{"compound": "hexagonal La2O3", "space_group": "P-3m1", "system": "Y on La's site next to interstitial H, charge +1", "method": "DFT (r2SCAN)", "remark": "such values missed their lab check, which had only other elements", "initial-state ΔBE(La 3d) vs. defect-free crystal (single atom at r = 4.6 Å from defect center) [eV]": 0.12}